Computed values

SrSiF6 (R-3m) / r²SCAN+rVV10 (remark: without LO-TO splitting) / maximum zone-center phonon frequency (no LO-TO splitting) 732 1/cm